According to N12, Zn substituting for Si (ZnSi) (site 1 of 2) in keatite (SiO2) (1 out of 12) has a substitutional energy of 9.4 eV.
According to r2SCAN, Au substituting for Pd in Pt9Pd2Sb (space group P4/mmm) (1 in 8) has a substitutional energy of 0.3 eV.
At the PBEsol level, Re substituting for U (ReU) in USbTe (space group P4/nmm) (1 out of 8) (remark: doubtful) shows a substitutional energy of 3.8 eV.
According to HSE06, Pt substituting for Rh in TaRhCu4 (space group F-43m) (1 in 4) (remark: doubtful: it includes the strain energy of another functional's geometry) has a substitutional energy of -0.4 eV.